Computed values

r²SCAN predicts that Cs2FeSe2 (Ibam) has a B0 of 20 GPa.
WC predicts that hexagonal Ni₆ZnIn (P6̄m2) (ferromagnetic) has a net magnetic moment μ of 0.2 μB per atom.